Simulation summary

TlBO3 [R-3c]; r²SCAN; net spin moment 0.0 Bohr magnetons per atom